Computed values

Compound; Symmetry; Functional; Result
tetragonal LaPt2Al2 intermetallic; P4/mmm, tetragonal; GGA-PBEsol; bulk modulus 129 GPa
Zr3RhCu2Al3; P-62m; HSE; formation energy -0.66 eV per atom